Simulation summary

Crystal, Space group, System, Theory, Result, expt.
KPtF₆ (potassium hexafluoroplatinate(V)), No. 148, -, r²SCAN, computed E_gap 0.00 eV, -
Rb₃YNp₂S₆, No. 12, -, r²SCAN+rVV10, average QTAIM charge of Rb 0.80 e; average QTAIM charge of Y 2.02 e; average QTAIM charge of Np 1.89 e; average QTAIM charge of S -1.36 e, -
Er₂CuGe₄O₁₂, No. 2, -, r²SCAN+U, average spin moment ms per Cu site including the moments it induces 1 Bohr magnetons, -
BaCaCdP₂, No. 36, -, r²SCAN+rVV10, V/N 26.2 Å^3/atom, -
SrLaPt₈B₂, No. 191, -, r²SCAN, hyperbolic window width 0.00 eV; interband ε2 averaged over 800–2500 nm 39, -
Y3RhGa5, P-62m, -, r²SCAN, absorptive part of the interband relative permittivity at 3 eV 17; absorptive part of the interband relative permittivity at 5 eV 9.3, -
MgAg₆Al₆, No. 191, -, r²SCAN, stiffness matrix element C11 121 GPa; stiffness matrix element C12 71.3 GPa; stiffness matrix element C13 61.3 GPa; stiffness matrix element C33 166 GPa; stiffness matrix element C44 11.3 GPa, -
Sc5Ga2Sn, I4/mcm, -, r²SCAN, "plasma frequency 1.76 eV; Fermi velocity vF (rms) 2.04 ×10⁵ m/s; ρ0λ product 35.3 ×10⁻¹⁶ Ω m²; ωp,min 1.75 eV; maximum plasma energy ħω_p 1.76 eV; ρ0λ along the best axis 35.2 ×10⁻¹⁶ Ω m²", -
VIr, No. 63, 193Ir Mössbauer spectrum, r²SCAN, δ(Ir) relative to metallic Ir 1.23 mm/s, -
Ba₄CePd₃O₁₂, No. 12, -, r²SCAN, V/N 14.9 Å^3/atom, -
GdAg2Zn3, P6/mmm, -, r²SCAN, avg. Bader vol. (Gd) 19.1 Å^3; avg. Bader vol. (Ag) 19.6 Å^3; avg. Bader vol. (Zn) 16.8 Å^3, -
AgNO3, R-3c, -, r²SCAN shifted to the HSE06 gap, static refractive index n(0) 1.86; electronic part of the relative permittivity (εel) 3.45; RI at 589 nm 1.93; birefringence in the long-wavelength limit 0.382; birefringence Δn at 589 nm 0.438; Abbe no. 16, AgNO3 (Pbca): refractive index 1.744 (293 K)
Sr₅Mo₂N₇, No. 2, -, HSE06, computed direct gap Eg^dir 2.10 eV; computed band gap in the presence of spin-orbit coupling 2.09 eV, -
Cs2MnRhH6, P-3m1, -, r²SCAN, 5p orbital population per Cs atom (occupied states) 6.0; Cs 5p-band center vs. EF (occupied states) -10.71 eV; 3d orbital population per Mn atom (occupied states) 5.4; Mn 3d-band center vs. EF (occupied states) -4.31 eV; 4d orbital population per Rh atom (occupied states) 8.4; Rh 4d-band center vs. EF (occupied states) -4.08 eV, -
Rb2UAs2S6, C2/m, -, r²SCAN+rVV10, computed direct gap Eg^dir 0.95 eV; computed band gap in the presence of spin-orbit coupling 0.72 eV, -
AgCuI₂, No. 31, -, r²SCAN+rVV10, density of states effective mass for electrons 0.19 m0; Nc at room temperature 2e+18 per cm³; spacing of the two lowest CBs 1.36 eV; effective mass of a hole (m*h) 0.98 m0; hole DOS effective mass 2.0 m0; hole effective density of states (Nv) at room temperature 7.2e+19 per cm³, -